Compound; Space group; Case; Theory; Computed band gap [eV]; experimental value
MgZnSe2; P63mc; (10-10) surface, 7.2 Å film; DFT (PBE); 1.9; -
M-carbon (C); C2/m; -; HSE06@PBE; 4.7; C (phase not stated): band gap 5.5 eV (293 K, insulating carbon)
In2GaP2As; Imm2; (010) surface, 18.4 Å film; DFT (PBEsol); 0.8; -
Y3Au3Se5S; R3; -; hybrid DFT (HSE06); 0.7; -